Within GW (G₀W₀@r²SCAN), MoKCs₂F₆ (Fm3̄m, #225) is found to have a calculated direct band gap of 6.08 eV, a calculated band gap with SOC of 5.91 eV, a VBM splitting between the two spin channels of 4.70 eV, a separation of the spin-resolved conduction band edges Ec↑ and Ec↓ of 0.11 eV, a QP renormalization factor Z_VBM of 0.82 and a quasi-particle pole strength at the conduction band bottom of 0.88.

Within HSE06, C₈H₇FO₂ (P2₁/c, #14) is found to have a calculated direct band gap of 3.77 eV and a calculated band gap with SOC of 3.44 eV.

Within HSE06, C₁₁H₁₀Cl₂CuIN₂S₂ (P1̄, #2) is found to have a calculated direct band gap of 2.86 eV, a calculated band gap with SOC of 2.81 eV and a calculated direct band gap with SOC of 2.81 eV.

CsTa2(P3O10)(PO4)2 (P-1) was studied in r²SCAN, where its calculated direct band gap equals 3.53 eV and its calculated band gap with SOC equals 3.43 eV.

Within HSE06, Na₂CsTeCl (Cmcm, #63) is found to have a calculated direct band gap of 3.20 eV, a calculated band gap with SOC of 2.98 eV and a calculated direct band gap with SOC of 2.98 eV.

Within HSE06, ScHgBr₃ (R3̄, #148) is found to have a calculated direct band gap of 2.34 eV, a calculated band gap with SOC of 1.91 eV and a calculated direct band gap with SOC of 2.35 eV.

RbCuAlP₂O₈ (P2₁/c, #14) was studied in HSE06, where its calculated direct band gap equals 4.22 eV.

CaZn2(O2)(PO4)2 (Pbcn) was studied in HSE06, where its calculated direct band gap equals 3.43 eV.

Within HSE06, CoLi₂GeO₄ (Pc, #7) is found to have a calculated direct band gap of 4.04 eV.

Within HSE06, C9H8Br2O3 (P21) is found to have a calculated direct band gap of 3.38 eV and a calculated band gap with SOC of 3.23 eV.

Tc₂Cl₈F (C2/m, #12) was studied in HSE06, where its calculated direct band gap equals 0.39 eV.

RbAs2F7 (P1) was studied in HSE06, where its calculated direct band gap equals 6.48 eV and its calculated band gap with SOC equals 6.46 eV.